r2SCAN+rVV10 gives ZrO$_{2}$, o-phase, Pbca, antipolar (epitaxially strained to the (001) plane of the polar phase at -1% biaxial strain, in its own lowest-energy orientation) a volume per cation site of 33.38 Å³ and a mean in-plane stress (positive if tensile) of -3.1 GPa. HSE06 on r2SCAN+rVV10 geometries gives sphalerite-type AlN with Ca and V occupying 16.7% and 8.33% of the cation sublattice, respectively (fully relaxed, single Al$_{36}$Ca$_{8}$V$_{4}$N$_{48}$ SQS) (remark: not checked against measurements) a highest filled level relative to the wurtzite phase's (aligned at the anions) of 0.61 eV and a lowest empty level relative to the wurtzite phase's (aligned at the anions) of -0.48 eV. DFT-r2SCAN gives calcium interstitial in amorphous SiO$_{2}$ (defect charge +2, ensemble average over cells) (remark: a learned potential made the glass) a Bader charge of Ca (at the start of migration) of 1.72 e, a net spin moment (at the start of migration) of 0 μB, a distance from Ca to its nearest atom (at the start of migration) of 2.41 Å and a strain energy of the glass (at the start of migration) of 1.40 eV. r2SCAN-D4//ωB97X-D3(BJ) gives the gas-phase ion-pair formation e⁻ + In(NMe3) → In⁻ + NMe3⁺ + e⁻ (remark: not checked against measurements; an atom's spin-orbit lowering may be too small) a thermochemical threshold energy at 0 K of 7.45 eV. vdW-DF2 gives Hf(OtBu)4 adsorbed on W(110), with half a layer of O in threefold hollows (2×1) (coverage 0.59 per nm², reacted: split into HfC12H27O3 (on O) and C4H9O (on W), 1 Hf-O bond opened) (remark: not checked against measurements; other products may be lower) a reactive adsorption energy from the gas (negative if exothermic) of -1.38 eV. PBEsol on HSE06 geometries predicts that the point defect $\mathrm{V_{Zr}}$ in ZrSiO$_{4}$ (space group I4$_{1}$/amd, tetragonal) (charge -3, spin 1/2, about Cs symmetry, nucleus: Zr with 8 O at 1.97 to 2.38 Å, 2.37 Å from the atom with the most spin) (remark: this charge is never the stable one; the state is in doubt; the isotropic part is numerically unsure by about 3 MHz; the isotropic part lacks core polarization) has an isotropic ⁹¹Zr hyperfine coupling a of 6.41 MHz. DFT (LDA) gives Al,Sc-codoped t-HfO$_{2}$ (P42/nmc) with 6.25% Al and 6.25% Sc on the cation sublattice and 3.12% of O sites vacant for charge compensation (fully relaxed, single Hf$_{28}$Al$_{2}$Sc$_{2}$O$_{62}$ SQS) (remark: not checked against measurements; the tetragonal cell is distorted, and is tetragonal only on average) a shortest edge of the pseudocubic cell of 4.999 Å, a middle edge of the pseudocubic cell of 5.015 Å and a longest edge of the pseudocubic cell of 5.072 Å. r2SCAN+rVV10 + harmonic transition-state theory on rescaled rev-vdW-DF2 geometries and vibrations gives outdiffusion of fluorine at the Mo$_{3}$Si(110) surface with Si termination (F coverage 1.5 nm⁻², lowest-energy subsurface site (depth ≤ 2.15 Å) → lowest-energy adsorption site) (remark: not checked against measurements; the saddle leads to a state with a displaced host atom) a log10 of the rate constant in s⁻¹ (200 °C) of 10.8, a log10 of the rate constant in s⁻¹ (300 °C) of 11.2 and a log10 of the rate constant in s⁻¹ (400 °C) of 11.5.